Computed values

Q: What does HSE06 on r2SCAN geometries give for a Zn atom (bonded to 3 O and 1 H; to 4 O without the defect; 2.02 Å from the defect) at an O vacancy holding two H (charge +2; as one H on metal and a hydroxyl; the missing O was bonded to 2 Ga and 1 Zn; nearest metals Ga at 1.8 Å, Zn at 2.0 Å, Ga at 2.7 Å, Zn at 3.1 Å and Zn at 3.6 Å) in amorphous InGaZnO4 of low density (5.24 g/cm³) (remark: such values missed their lab check; a learned potential made the glass)?
A: The quadrupole coupling C_Q of ⁶⁷Zn is 40.5 MHz.

Q: What does HSE06 on r2SCAN geometries give for a Zn atom (bonded to 4 O; 3.55 Å from the defect) at an O vacancy (charge +2; the missing O was bonded to 3 In; nearest metals In at 2.1 Å, In at 2.2 Å, In at 2.6 Å, In at 2.7 Å and Zn at 3.6 Å) in amorphous oxide with a metal composition of In:Ga:Zn = 3:1:2 (remark: such values missed their lab check; a learned potential made the glass)?
A: The quadrupole coupling C_Q of ⁶⁷Zn is 24.9 MHz.